{"compound": "XeF2 adsorbed on bare Rh(111)", "system": "coverage 1.01 per nm², reacted: split into Xe (on Rh) and 2 × F (on Rh), 2 Xe-F bonds opened", "method": "r2SCAN+rVV10", "remark": "this method missed its lab check", "reactive adsorption energy from the gas (negative if exothermic) [eV]": -4.67}
{"compound": "a-InGaZnO (In:Ga:Zn = 10:1:1)", "system": "O atom (neighbours In at 2.08 Å (which has 6 O), In at 2.12 Å (5 O), In at 2.17 Å (5 O)), defect-free, quenched sample 4, 1 eV broadening, energy scale calibrated to ZnO's measured peak", "method": "LAK with a full core hole on r2SCAN geometries", "remark": "not checked against measurements; a learned potential made the glass", "peak cross-section of the O K-edge absorption (1st of 5 peaks) [Mb]": 1.06, "peak cross-section of the O K-edge absorption (2nd of 5 peaks) [Mb]": 0.55, "peak cross-section of the O K-edge absorption (3rd of 5 peaks) [Mb]": 0.57, "peak cross-section of the O K-edge absorption (4th of 5 peaks) [Mb]": 0.54, "peak cross-section of the O K-edge absorption (5th of 5 peaks) [Mb]": 0.48}
{"compound": "F-terminated wurtzite ZnO(10-10) with 11.9 F/nm²", "system": "reaction Zn* + N2H4(g) → Zn(N2H4)* at a top Zn atom (originally bonded to 4 F and 1 O), 1.34 nm² cell", "method": "HSE06-D3(BJ)//r2SCAN+rVV10", "remark": "not checked against measurements; the surface is metastable, as it has a lower form", "reaction energy of the ligand's uptake [eV]": -1.30}
{"compound": "aqueous-phase Si–N bond breaking by HF in silicon nitride modeled by the Si(NH2)(OH)2-NHSiH3 cluster", "system": "3 further explicit waters, etchant at 1 mol/L, associative path", "method": "DLPNO-CCSD(T)/CBS//B3LYP-D4 plus ωB97M-V/SMD solvation", "remark": "this method missed its lab check; in ωB97M-V/SMD it lies below a neighboring minimum, so is no barrier from that side", "Gibbs energy of the second transition state relative to the separated reactants (H transfer, 25 °C) [kJ/mol]": 16.9, "Gibbs energy of the third transition state relative to the separated reactants (2 H transfers, 25 °C) [kJ/mol]": 19.6}